crystal; system; method; remark; Rh 3d5/2 binding energy (referenced to the Fermi level, calibrated to one measured line) [eV]; Rh 3d5/2 CLS relative to the substrate component [eV]; initial-state component of the Rh 3d5/2 binding energy shift with respect to the substrate line [eV]; final-state term of ΔEB(Rh 3d5/2) relative to the substrate peak [eV]
bare Rh(111); "surface Rh atom (bonded to 9 Rh, and to Cl and W of the adsorbate; 0.2 Å above the adsorbate-free surface's top heavy atom) beside intact adsorbed WOCl4, coverage 1.01 per nm²"; r2SCAN ΔSCF on r2SCAN+rVV10 geometries; "its lab check passed, but had no case like this; partly dissociated, with a bond stretched by over 18%; at best metastable, as a reacted form is lower"; 307.06; -0.16; -0.28; 0.12